r2SCAN-L gives Al1 La1 Pt2 Ti1 (space group I-4m2, #119) an E_form of -1.04 eV atom⁻¹. HSE06 gives Pb2 S3 Sn1 (space group Immm, #71) an E_form of -0.49 eV atom⁻¹. N12 gives Zr3V3C2N4 (space group P3m1) an E_form of -1.02 eV atom⁻¹. HSE06 predicts that Al1 Rh2 Ta1 (space group P4/mmm, #123) has an E_form of -1.02 eV atom⁻¹. rSCAN predicts that Al1 Ge1 Ta4 (space group I422, #97) has an E_form of -0.30 eV atom⁻¹. SOGGA predicts that Au1 In2 Ir1 (space group Pmmm, #47) has an E_form of -0.06 eV atom⁻¹. r2SCAN gives Hg4 S1 Te4 Zn1 (space group Cm, #8) an E_form of -0.28 eV atom⁻¹. SG4 predicts that Mo1 Nb1 Ta1 W1 (space group Cmm2, #35) has an E_form of -0.08 eV atom⁻¹. SOGGA11 predicts that Hf1 Pd1 Ti1 Zr1 (space group P4mm, #99) has an E_form of -0.34 eV atom⁻¹. LDA gives Li2Nb2Se3Te (space group P3m1) an E_form of -1.05 eV atom⁻¹. PBEsol gives AgCd2BO4 (space group I-42m) an E_form of -1.28 eV atom⁻¹. HSE06 gives InGa4AlNAs5 (space group Cm) (remark: doubtful: it includes the strain energy of another functional's geometry) an E_form of -0.37 eV atom⁻¹. r2SCAN+D3(BJ)-ATM predicts that K3Ta2NbO9 (space group P-3m1) has an E_form of -2.91 eV atom⁻¹. MS2 predicts that Cd2Y (space group Fd-3m) has an E_form of -0.34 eV atom⁻¹. HSE06 predicts that Nb1 Ta3 W2 (space group P4/mmm, #123) has an E_form of -0.06 eV atom⁻¹. LDA predicts that A15 V3Ga (space group Pm-3n) has an E_form of -0.21 eV atom⁻¹. LDA gives F6 Ga1 Sn1 Tl1 (space group P3, #143) an E_form of -2.57 eV atom⁻¹. HSE06 gives Al3 Ta2 W1 (space group R-3m, #166) an E_form of -0.23 eV atom⁻¹. WC predicts that K2 Mg1 Pb1 Te4 (space group I-42m, #121) has an E_form of -0.65 eV atom⁻¹. PET-OMat-S (machine-learned potential) gives Al1 Ir1 Ru1 Ta1 (space group Pmmm, #47) an E_form of -0.63 eV atom⁻¹. MACE-MPA-0 (machine-learned potential) predicts that Cu2 Ga1 Sc1 Te4 (space group I-4, #82) has an E_form of -0.45 eV atom⁻¹. AM05 predicts that Ag1 Au1 Sn1 (space group R-3m, #166) has an E_form of -0.02 eV atom⁻¹. r2SCAN+D4 gives C1 Ga3 N3 Si1 (space group Pm, #6) (remark: doubtful: it includes the strain energy of another functional's geometry) an E_form of -0.68 eV atom⁻¹. PBEsol predicts that Ag2 La3 Ni1 (space group P4/mmm, #123) has an E_form of -0.21 eV atom⁻¹. r2SCAN gives As1 Bi2 Na3 Sr3 Zn3 (space group Imm2, #44) an E_form of -0.51 eV atom⁻¹. LDA predicts that HfZr5C (space group Cm) (remark: doubtful: it includes the strain energy of another functional's geometry) has an E_form of -0.20 eV atom⁻¹. PBEsol predicts that Br6 In1 Rb2 Sc1 (space group R-3, #148) has an E_form of -1.66 eV atom⁻¹. HSE06 predicts that Ba2 Cu1 Ir1 (space group R3m, #160) (remark: doubtful: it includes the strain energy of another functional's geometry) has an E_form of -0.15 eV atom⁻¹. SevenNet-0 (machine-learned potential) gives B1 Br2 K1 O3 Zn2 (space group R32, #155) an E_form of -1.82 eV atom⁻¹. PBEsol predicts that Hf1 I6 K2 (space group R-3, #148) (remark: doubtful: it includes the strain energy of another functional's geometry) has an E_form of -1.39 eV atom⁻¹. r2SCAN-L gives I6 Mg1 Rb1 Sb1 (space group P312, #149) an E_form of -1.06 eV atom⁻¹. Experimentally, TiO2 (tetragonal) has a formation enthalpy of -945.4 kJ/mol (298 K). r2SCAN gives TiO2 (space group Ibam) an E_form of -3.20 eV atom⁻¹.